Computed values

gaseous ReI4 (name: rhenium tetraiodide) was studied in ωB97X-D3(BJ), where its zero-point energy equals 0.069 eV, its lowest harmonic wavenumber equals 12 cm-1 and its highest harmonic wavenumber equals 262 cm-1.
gaseous CHF2CF2 (name: 1,1,2,2-tetrafluoroethyl radical) was studied in ωB97X-D3(BJ), where its zero-point energy equals 0.900 eV, its lowest harmonic wavenumber equals 73 cm-1 and its highest harmonic wavenumber equals 3130 cm-1.